Compound & Space group & System & Theory & Magnetic moment [μB per atom] \\
\hline
Fe$_4$RhCo$_3$ & No. 123 & -3.6% biaxial strain parallel to (001), zero out-of-plane strain & DFT (PBEsol) & 2.12 \\
Fe$_5$CoPtNi & No. 123 & - & DFT (PBE) & 1.91 \\
Fe$_3$Pt$_2$Ni$_3$ & No. 47 & - & r2SCAN meta-GGA & 1.52 \\
MnFeCo$_2$ & No. 99 & [100] axis strained uniaxially by -0.5% & r2SCAN meta-GGA & 2.25 \\
NiCrO$_4$ & No. 63 & under biaxial strain of +0.8% in the (001) plane & DFT-LDA & 0.26 \\
CrFeCo$_4$Ge$_2$ & No. 166 & - & DFT (PBE) & 1.24 \\
Sc$_2$Ni$_2$N$_3$Cl$_3$ & No. 187 & - & HSEsol & 0.35 \\
FeGa$_2$S$_4$ & - & two-dimensional crystal, under an in-plane biaxial strain of +2.25% & DFT (PBE) & 0.56 \\